{"formula": "Hf2InNZr", "sg": "No. 123", "xc": "r²SCAN", "shortest Hf–N distance [Å]": 2.18, "shortest Zr–N distance [Å]": 2.37, "shortest Zr–In distance [Å]": 3.08}
{"formula": "AuBi6O12", "sg": "No. 148", "xc": "r²SCAN", "shortest Au–O distance [Å]": 2.03, "shortest Bi–O distance [Å]": 2.18}
{"formula": "Ni5RhGe2", "sg": "Pbam", "xc": "r²SCAN", "shortest Ni–Ge distance [Å]": 2.48, "first-neighbor distance r(Ni–Ni) [Å]": 2.49, "shortest Rh–Ge distance [Å]": 2.54}
{"formula": "I6Rb4Yb", "sg": "No. 167", "xc": "r²SCAN+rVV10", "shortest Yb–I distance [Å]": 3.12, "shortest Rb–I distance [Å]": 3.59}
{"formula": "La3Ni", "sg": "No. 11", "xc": "r²SCAN", "shortest La–Ni distance [Å]": 2.82}
{"formula": "C24H14O", "sg": "No. 4", "xc": "r²SCAN+rVV10", "shortest H–O distance [Å]": 0.97, "shortest C–H distance [Å]": 1.08, "shortest C–O distance [Å]": 1.35, "first-neighbor distance r(C–C) [Å]": 1.37}
{"formula": "LaRu2Sb2", "sg": "No. 129", "xc": "r²SCAN", "shortest Ru–Sb distance [Å]": 2.58, "shortest La–Ru distance [Å]": 3.45}
{"formula": "PtSbSe", "sg": "No. 31", "xc": "r²SCAN", "shortest Pt–Se distance [Å]": 2.61, "shortest Pt–Sb distance [Å]": 2.63}
{"formula": "Ag2Br6MnSn", "sg": "No. 148", "xc": "r²SCAN+U+rVV10", "shortest Mn–Br distance [Å]": 2.70, "shortest Ag–Br distance [Å]": 2.81, "shortest Sn–Br distance [Å]": 2.97}
{"formula": "Br6KPuSc", "sg": "No. 163", "xc": "r²SCAN+rVV10", "shortest Sc–Br distance [Å]": 2.68, "shortest Pu–Br distance [Å]": 2.96, "shortest K–Br distance [Å]": 3.21}
{"formula": "Al2CuPt4Y", "sg": "No. 166", "xc": "r²SCAN", "shortest Pt–Cu distance [Å]": 2.51, "shortest Pt–Al distance [Å]": 2.54, "shortest Y–Pt distance [Å]": 3.01}
{"formula": "BiLa3Se2", "sg": "No. 164", "xc": "r²SCAN+rVV10", "shortest La–Se distance [Å]": 3.08, "shortest La–Bi distance [Å]": 3.24}
{"formula": "Ba2RhO4", "sg": "I41/acd", "xc": "r²SCAN", "shortest Rh–O distance [Å]": 2.00, "shortest Ba–O distance [Å]": 2.70}
{"formula": "KDy(SO4)2·H2O", "sg": "No. 14", "xc": "r²SCAN", "shortest H–O distance [Å]": 0.97, "shortest S–O distance [Å]": 1.46, "shortest Dy–O distance [Å]": 2.29, "shortest K–O distance [Å]": 2.69}
{"formula": "Ge3Te4Y8Zn", "sg": "No. 166", "xc": "r²SCAN+rVV10", "shortest Y–Ge distance [Å]": 2.88, "shortest Y–Zn distance [Å]": 2.95, "shortest Y–Te distance [Å]": 3.08}
{"formula": "SbTiV", "sg": "No. 59", "xc": "r²SCAN", "shortest V–Sb distance [Å]": 2.75, "shortest Ti–Sb distance [Å]": 2.78}
{"formula": "CaAg2P4O12", "sg": "P4/nbm", "xc": "r²SCAN", "shortest P–O distance [Å]": 1.49, "shortest Ag–O distance [Å]": 2.39, "shortest Ca–O distance [Å]": 2.48}
{"formula": "AgNp3O12Tl2", "sg": "No. 166", "xc": "r²SCAN", "shortest Np–O distance [Å]": 1.82, "shortest Ag–O distance [Å]": 2.71, "shortest Tl–O distance [Å]": 2.76}
{"formula": "Pd5RhV2", "sg": "No. 55", "xc": "r²SCAN", "shortest V–Rh distance [Å]": 2.64, "shortest V–Pd distance [Å]": 2.68, "first-neighbor distance r(Pd–Pd) [Å]": 2.71}
{"formula": "Cs2Np3O12Pd", "sg": "No. 166", "xc": "r²SCAN", "shortest Np–O distance [Å]": 1.98, "shortest Pd–O distance [Å]": 1.98, "shortest Cs–O distance [Å]": 3.31}
{"formula": "strontium tantalum oxynitride (SrTaO2N)", "sg": "No. 31", "xc": "r²SCAN", "shortest Ta–N distance [Å]": 1.91, "shortest Ta–O distance [Å]": 2.01, "shortest Sr–O distance [Å]": 2.55}
{"formula": "C8H9NOS", "sg": "No. 2", "xc": "r²SCAN+rVV10", "shortest H–N distance [Å]": 1.03, "shortest C–H distance [Å]": 1.08, "shortest C–O distance [Å]": 1.33, "first-neighbor distance r(C–C) [Å]": 1.39, "shortest C–S distance [Å]": 1.68}
{"formula": "PdSr2Zn3", "sg": "No. 69", "xc": "r²SCAN", "shortest Pd–Zn distance [Å]": 2.55, "shortest Sr–Zn distance [Å]": 3.31}
{"formula": "Fe4Mo6O24Zn3", "sg": "No. 2", "xc": "r²SCAN+U", "shortest Mo–O distance [Å]": 1.74, "shortest Zn–O distance [Å]": 1.95, "shortest Fe–O distance [Å]": 1.99}